DFT results

a single sheet of AlTe in the GaSe structure type on a polar single sheet of In₂S₃ in the α-In₂Se₃ structure type (1×1 on 1×1, polar layer strained to fit, P away from GaSe-type AlTe on its sixfold side) was studied in r²SCAN+rVV10 (remark: not checked against measurements; rough, as the gap is nearly or fully closed), where its valence band edge of GaSe-type AlTe relative to the vacuum below the polar layer equals -4.590 eV and its conduction band edge of GaSe-type AlTe relative to the vacuum below the polar layer equals -2.606 eV.